WZrN2 (space group P-6) by PET-OMat-S (machine-learned potential) => Hill shear modulus 143.4 GPa, E_Hill 366.2 GPa, elastic stiffness constant C11 439.7 GPa, elastic stiffness constant C12 212.0 GPa, elastic stiffness constant C13 149.0 GPa, elastic stiffness constant C33 562.2 GPa
InLiS2 (space group R3m), (11-20) slab, 5.6 Å film by HSE06@PBE => ionization potential (IP) 6.58 eV
CeTe, (001)-oriented film, about 12 Å thick by DFT (PBEsol) => average DOS within approximately ±0.2 eV of the Fermi level 3.832 states/eV per atom, spin polarization near the Fermi level 77.30 %, largest local magnetic moment (spin contribution) 1.004 μ_B
delta′-Ti2N, Ti_i^{0}, 30-atom cell by WC => average DOS within approximately ±0.4 eV of the Fermi level 0.549 states/eV per atom
AlGaInN3 (space group P3m1) by PET-OMAD-S (machine-learned potential) (remark: without LO-TO splitting) => maximum zone-center phonon frequency (no LO-TO splitting) 750 cm⁻¹
Ca2NF (space group R-3m), (11-20) surface, 5.3 Å film by DFT (PBE) => surface formation energy 1.25 J/m^2
Al2NP (space group P3m1) by DFT (PBEsol) => formation energy per atom -0.71 eV/atom
Ni3Sn2Sb2 (space group C2/m), (110) surface, 7.7 Å film by DFT (PBE) => surface formation energy 0.83 J/m^2